DFT results

MgInMoF6 (P-31c) was studied in r2SCAN+U, where its N_v at 300 K equals 9.3e+19 per cm³, its valence-band separation E_v1 − E_v2 within the VBM spin channel equals 0.12 eV and its absolute energy difference between the majority- and minority-spin VBMs equals 0.42 eV.
monoclinic F7 Ir1 K3 (Cm, no. 8) was studied in r2SCAN meta-GGA, where its N_v at 300 K equals 1.1e+21 per cm³, its valence-band separation E_v1 − E_v2 within the VBM spin channel equals 0.01 eV and its absolute energy difference between the majority- and minority-spin VBMs equals 0.27 eV.